GaIn2Se3 [Cm, monoclinic] by PBE+D3(BJ) => electron band mass 0.07 m₀
(11-20)-oriented MgO3Zr surface [R3c, rhombohedral], slab thickness = 10.7 Å by PBEsol => ionisation energy 6.4 eV
InTe [R3m, rhombohedral], 2D form, 2 ML by PBE+D3(BJ) => cleavage energy 0.3 J/m2
(010)-oriented FeSTe surface [P2_1/c, monoclinic], slab thickness = 11.8 Å by PBE (remark: doubtful) => surface energy γ 0.3 J/m2
(110)-oriented CsKTe3 surface [Cmc2_1, orthorhombic], slab thickness = 20.8 Å by PW91 => electron affinity 3.6 eV
MnNiSeTe [P3m1, trigonal] by PET-OMat-S (machine-learned potential) => frequency of the lowest Γ-point optical mode (negative values denote imaginary frequencies) 95.89 cm⁻¹
(100)-oriented B19 IrW surface [Pmma, orthorhombic], slab thickness = 8.9 Å by PBEsol => DOS near E_F (about ±0.2 eV) 0.804 states/eV per atom
6R-TaSe2 [R3m] by PBE+D3(BJ) => DOS near E_F (about ±0.2 eV) 0.598 states/eV per atom